Calculated properties

Formula; Symmetry; Case; Method; Valence band maximum below the vacuum level [eV]
spinel MgSc2S4(1 1 1); -; terminated by half a layer of Sc over Mg, from the bulk band edges; DFT-r2SCAN; 5.54
Sr6BiAl(BO3)6(10-11); R-3, No. 148; terminated by half a layer of AlO2 over O, from the bulk band edges; DFT-HSE06; 7.39